SbGa2AlN4 (Pm) by PET-MAD-S 1.6 (machine-learned potential) → formation enthalpy -0.38 eV atom⁻¹